We ran hybrid DFT (HSE06) on P(C) in beta-SiC (charge state +1) and found that its distance from P to Si (the 4 nearest Si) is 2.13 Å and its stretching force constant between P and Si (the 4 nearest Si) is 15.3 eV/Å².